Calculations on Sc(0001) on CaF2(111) (fluorite structure) with r2SCAN+rVV10 (remark: this method failed a lab check: a work of adhesion's change between two substrates) yield a work of separation of 0.770 J/m², a work of adhesion (at most twice the metal's surface energy) of 0.771 J/m² and a contact angle of 119 degrees.